Computed values

DFT (PBEsol) gives a freestanding sheet of SnPtSe4 a theoretical E_g^dir of 1.228 eV.